RuNiNd2 (#11); r²SCAN; bulk modulus: 67 GPa
Zn2SiO4 (R-3); r²SCAN; net magnetic moment: 0.0 μB per atom
(100) spinel TiS2 surface; r²SCAN (remark: on (100), nearest to S and Ti); barrier to splitting adsorbed H2 in r2SCAN: 0.94 eV; barrier to splitting gaseous H2 in r2SCAN: 0.83 eV; energy of H2's fragments side by side in r2SCAN: 0.72 eV; transition-state energy for splitting H2 in r2SCAN: 0.83 eV
ZrHf2C2 (#12); r²SCAN; formation energy: -0.9 eV per atom
Ti4CN3 (Pm-3m), dilute Co solute; LDA; heat of solution of Co: 2.63 eV; heat of solution of Co at saturation: 2.73 eV; change of volume by one atom of Co: 6.7 Å³
NbZn16Si15O48 (#1); r²SCAN; volume: 11 Å³ per atom
Sc2Co3Ge5 (Cmc21); PBEsol; formation energy: -0.6 eV per atom
La2Zn5Al (Amm2), (211) surface; r2SCAN+rVV10; surface energy: 1.2 J/m²